Computed values

Crystal	System	Functional	Remark	Result
bare Mo(110) surface	reaction C6H9* + H2O → hexyne + OH* at a full inhibitor layer of 3-hexyne (bound by hexyne → C6H9* + ½ H2; 3.3 per nm²), surface cell area 1.54 nm², p = 10 Pa	transition-state theory on r²SCAN+rVV10	this method missed its lab check on layers' densities and losses; the loss may only thin the layer	log10 of the net rate per site in s⁻¹ at 150 °C, ignoring competing reactions -6.7; log10 of the net rate per site in s⁻¹ at 250 °C, ignoring competing reactions -3.8; log10 of the net rate per site in s⁻¹ at 350 °C, ignoring competing reactions -1.9; log10 of the net rate per site in s⁻¹ at 450 °C, ignoring competing reactions -0.6
amorphous SiO2 with 4.1 OH per 100 Å² of surface	reaction O-H* + MoO2Cl2 → O-MoO2Cl* + HCl at a full inhibitor layer of acetic acid (bound by AcOH + OH* → C2H3O2* + H2O; 3.4 per nm²), surface cell area 1.45 nm², p = 10 Pa	transition-state theory on HSE06-D3(BJ)//r²SCAN+rVV10	not checked against measurements; one patch of a glass that a learned potential made; the slab has a lower form; with estimated vibrations	log10 of the net rate per site in s⁻¹ at 250 °C, ignoring competing reactions -7.1; log10 of the net rate per site in s⁻¹ at 400 °C, ignoring competing reactions -5.7; log10 of the net rate per site in s⁻¹ at 550 °C, ignoring competing reactions -4.8
amorphous TiO2 with 4.1 OH per 100 Å² of surface	reaction pyridine → C5H5N(H)* (in which the surface's O-H bond parts, with what it took from the surface in brackets), surface cell area 1.46 nm², p = 10 Pa	transition-state theory on rev-vdW-DF2//r²SCAN+rVV10	this method missed its lab check on sticking probabilities; no saddle was found; one patch of a glass that a learned potential made; the product can fall back, so it assumes a further step that takes 1 s	log10 of the net rate per site in s⁻¹ at 150 °C, ignoring competing reactions 2.4; log10 of the net rate per site in s⁻¹ at 250 °C, ignoring competing reactions -0.5; log10 of the net rate per site in s⁻¹ at 350 °C, ignoring competing reactions -2.5; log10 of the net rate per site in s⁻¹ at 450 °C, ignoring competing reactions -3.9
bare Ru(0001) surface	reaction C5H14NSi* + H2 → SiMe3(NMe2) + H* at a full inhibitor layer of (dimethylamino)trimethylsilane (bound by SiMe3(NMe2) → SiC5H14N* + ½ H2; 1.9 per nm²), surface cell area 1.57 nm², p = 10 Pa	transition-state theory on optB88-vdW//r²SCAN+rVV10	r2SCAN+rVV10 missed its lab check on layers' densities and losses; a barrierless path may exist; includes a rearrangement of the surface; the adsorbed molecule has a nearly broken bond; the loss may only thin the layer	log10 of the net rate per site in s⁻¹ at 150 °C, ignoring competing reactions 1.7; log10 of the net rate per site in s⁻¹ at 250 °C, ignoring competing reactions 2.4; log10 of the net rate per site in s⁻¹ at 350 °C, ignoring competing reactions 2.5; log10 of the net rate per site in s⁻¹ at 450 °C, ignoring competing reactions 2.6
amorphous HfO2 with 6.7 OH per 100 Å² of surface	reaction Hacac → acac* + H* (by O-H scission; Hacac = acetylacetone (enol)), surface cell area 1.19 nm², p = 10 Pa	transition-state theory on rev-vdW-DF2//r²SCAN+rVV10	this method missed its lab check on sticking probabilities; one patch of a glass that a learned potential made; the product can fall back, so it assumes a further step that takes 1 s; with estimated vibrations	log10 of the net rate per site in s⁻¹ at 150 °C, ignoring competing reactions -2.7; log10 of the net rate per site in s⁻¹ at 250 °C, ignoring competing reactions -4.9; log10 of the net rate per site in s⁻¹ at 350 °C, ignoring competing reactions -6.4; log10 of the net rate per site in s⁻¹ at 450 °C, ignoring competing reactions -7.4
amorphous Si3N4 with 4.3×10¹⁴ cm⁻² NH2 and 4.3×10¹⁴ cm⁻² NH	reaction N-H* + WOCl4 → N-WCl4(OH)*, surface cell area 1.16 nm², p = 10 Pa	transition-state theory on rev-vdW-DF2//r²SCAN+rVV10	this method missed its lab check on sticking probabilities; includes a surface proton's move; its edge-sharing tetrahedra may be unusually reactive; one patch of a glass that a learned potential made; other bonds change too; the product can fall back, so it assumes a further step that takes 1 s; the slab has a lower form	log10 of the net rate per site in s⁻¹ at 150 °C, ignoring competing reactions -4.7; log10 of the net rate per site in s⁻¹ at 250 °C, ignoring competing reactions -3.8; log10 of the net rate per site in s⁻¹ at 350 °C, ignoring competing reactions -3.9; log10 of the net rate per site in s⁻¹ at 450 °C, ignoring competing reactions -5.3
bare TiN(100)	reaction [C2H5O]* + RuCp2 → C5H5* + [C2H5O]Ru(C5H5) (RuCp2 = bis(cyclopentadienyl)ruthenium) at a full inhibitor layer of ethanol (bound by EtOH → C2H5O* + ½ H2; 6.7 per nm²), 1.78 nm² cell, gas at 10 Pa	transition-state theory on optB88-vdW//r²SCAN+rVV10	not checked against measurements; from a constrained structure, not a true saddle; the final products' energy is unknown; with estimated vibrations	log10 of the net rate per site in s⁻¹ at 150 °C, ignoring competing reactions -76.0; log10 of the net rate per site in s⁻¹ at 250 °C, ignoring competing reactions -61.4; log10 of the net rate per site in s⁻¹ at 350 °C, ignoring competing reactions -51.5
bare Cu(111) surface	reaction [C6H6N]* + HfCp2Cl2 → Cl* + [C6H6N]Hf(C5H5)2Cl (HfCp2Cl2 = dichlorobis(cyclopentadienyl)hafnium) at a full inhibitor layer of aniline (bound by aniline → C6H6N* + ½ H2; 5.4 per nm²), less one molecule per cell,, surface cell area 1.48 nm², p = 10 Pa	transition-state theory on r²SCAN+rVV10	not checked against measurements; a surface atom is drawn up, over an unknown barrier; an inhibitor lifts off the surface, over an unknown barrier; an unconfirmed saddle; with estimated vibrations	log10 of the net rate per site in s⁻¹ at 150 °C, ignoring competing reactions -23.0; log10 of the net rate per site in s⁻¹ at 250 °C, ignoring competing reactions -18.6; log10 of the net rate per site in s⁻¹ at 350 °C, ignoring competing reactions -15.8
bare W(110) surface	reaction SiH2(NEt2)2 → SiH(NEt2)2* + H* (SiH2(NEt2)2 = bis(diethylamino)silane) at a full inhibitor layer of aniline (bound by aniline → C6H6N* + ½ H2; 2.0 per nm²), less one molecule per cell,, surface cell area 1.48 nm², p = 10 Pa	transition-state theory on r²SCAN+rVV10	not checked against measurements; assumes that the H is carried off; with estimated vibrations	log10 of the net rate per site in s⁻¹ at 150 °C, ignoring competing reactions 4.3; log10 of the net rate per site in s⁻¹ at 250 °C, ignoring competing reactions 4.2; log10 of the net rate per site in s⁻¹ at 350 °C, ignoring competing reactions 4.2
amorphous WO3 with 4.1 OH per nm² (a model of tungsten's native oxide)	reaction O-H* + Hf(OiPr)4 → O-Hf(OiPr)3* + iPrOH (Hf(OiPr)4 = tetraisopropoxohafnium), 1.46 nm² cell, gas at 10 Pa	transition-state theory on r²SCAN+rVV10	this method missed its lab check on sticking probabilities; an upper limit; no saddle was found; one patch of a glass that a learned potential made; other bonds change too	log10 of the net rate per site in s⁻¹ at 150 °C, ignoring competing reactions 4.1; log10 of the net rate per site in s⁻¹ at 250 °C, ignoring competing reactions 4.1; log10 of the net rate per site in s⁻¹ at 350 °C, ignoring competing reactions 4.0; log10 of the net rate per site in s⁻¹ at 450 °C, ignoring competing reactions 4.0
amorphous Ta2O5 with 4.7 OH per 100 Å² of surface	reaction [C2H3O2]* + MoCl5 → Cl* + [C2H3O2]MoCl4* at a full inhibitor layer of acetic acid (bound by AcOH + OH* → C2H3O2* + H2O; 3.9 per nm²), surface cell area 1.27 nm², p = 10 Pa	transition-state theory on r²SCAN+rVV10	not checked against measurements; from a constrained structure, not a true saddle; in the adsorbed product the ligand only bridges to the surface; one patch of a glass that a learned potential made; other bonds change too; the product can fall back, so it assumes a further step that takes 1 s; the slab has a lower form; with estimated vibrations	log10 of the net rate per site in s⁻¹ at 250 °C, ignoring competing reactions 0.6; log10 of the net rate per site in s⁻¹ at 400 °C, ignoring competing reactions -2.2; log10 of the net rate per site in s⁻¹ at 550 °C, ignoring competing reactions -4.2
amorphous Al2O3 with 7.2 OH per 100 Å² of surface	reaction [C5H9O2]* + MoO2Cl2 → Cl* + [C5H9O2]MoO2Cl* at a full inhibitor layer of pivalic acid (bound by tBuCOOH + OH* → C5H9O2* + H2O; 3.6 per nm²), surface cell area 1.11 nm², p = 10 Pa	transition-state theory on optB88-vdW//r²SCAN+rVV10	not checked against measurements; a higher saddle may lie on the way; an unconfirmed saddle; one patch of a glass that a learned potential made; the product can fall back, so it assumes a further step that takes 1 s; the slab has a lower form; with estimated vibrations	log10 of the net rate per site in s⁻¹ at 250 °C, ignoring competing reactions -21.2; log10 of the net rate per site in s⁻¹ at 400 °C, ignoring competing reactions -19.5; log10 of the net rate per site in s⁻¹ at 550 °C, ignoring competing reactions -18.3